vdW-DF-C09 gives a (001)-oriented pyrite palladium pernitride surface (12.1 Å film) a work function of 4.38 eV.